First-principles data

DFT-PBEsol predicts that Sr2OS (R-3m) (remark: without LO-TO splitting) has a maximum zone-center phonon frequency (no LO-TO splitting) of 320 cm^-1.

DFT-HSE06 predicts that ordered RbBa₀.₅Sr₀.₅Sb (No. 115) (remark: without LO-TO splitting) has a maximum zone-center phonon frequency (no LO-TO splitting) of 110 cm^-1.

PET-MAD-S 1.6 (machine-learned potential) gives SrPtO₃ (No. 186) (lattice parameters set to SrNiO₃ values) (remark: without LO-TO splitting) a maximum zone-center phonon frequency (no LO-TO splitting) of 700 cm^-1.

rVV10 gives TiSnTe6 (Pm) (remark: without LO-TO splitting) a maximum zone-center phonon frequency (no LO-TO splitting) of 228 cm^-1.

DFT-HSE06 predicts that Ca₃MgCu₂ (No. 123) (+1% (100) biaxial strain, out-of-plane dimension fixed) (remark: without LO-TO splitting) has a maximum zone-center phonon frequency (no LO-TO splitting) of 189 cm^-1.

DFT-PBEsol gives Ti2WSi6 (C222) (remark: without LO-TO splitting) a maximum zone-center phonon frequency (no LO-TO splitting) of 420 cm^-1.

DFT-PBEsol gives Y₂Sc₂GaN₅ (No. 71) (remark: without LO-TO splitting) a maximum zone-center phonon frequency (no LO-TO splitting) of 643 cm^-1.

PET-OMAD-S (machine-learned potential) gives B19 MoRh (No. 51) (+1.2% strain applied along the [010] axis) (remark: without LO-TO splitting) a maximum zone-center phonon frequency (no LO-TO splitting) of 213 cm^-1.

DFT-PBEsol predicts that Y3LuCo4 (Cm) (at 7.5 GPa) (remark: without LO-TO splitting) has a maximum zone-center phonon frequency (no LO-TO splitting) of 277 cm^-1.

DFT-PBEsol predicts that Ba₄N₂HBr (No. 166) (+1.5% (0001) biaxial strain, out-of-plane dimension fixed) (remark: without LO-TO splitting) has a maximum zone-center phonon frequency (no LO-TO splitting) of 684 cm^-1.

PET-MAD-S 1.6 (machine-learned potential) gives AgTl₂GaF₆ (No. 164) (remark: without LO-TO splitting) a maximum zone-center phonon frequency (no LO-TO splitting) of 504 cm^-1.

PET-OMat-S (machine-learned potential) predicts that SrInBi (No. 156) (remark: without LO-TO splitting) has a maximum zone-center phonon frequency (no LO-TO splitting) of 110 cm^-1.

DFT-r2SCAN gives Cs₃AuF₆ (No. 2) (at 4 GPa) (remark: without LO-TO splitting) a maximum zone-center phonon frequency (no LO-TO splitting) of 615 cm^-1.

DFT-HSE06 predicts that Nb₂RuN (No. 187) (remark: without LO-TO splitting) has a maximum zone-center phonon frequency (no LO-TO splitting) of 534 cm^-1.

PET-MAD-S 1.6 (machine-learned potential) predicts that YTiNb2Ge2 (P4mm) (remark: without LO-TO splitting) has a maximum zone-center phonon frequency (no LO-TO splitting) of 256 cm^-1.

DFT-PBEsol predicts that ordered Mg₀.₅Zn₀.₅O (No. 122) (remark: without LO-TO splitting) has a maximum zone-center phonon frequency (no LO-TO splitting) of 540 cm^-1.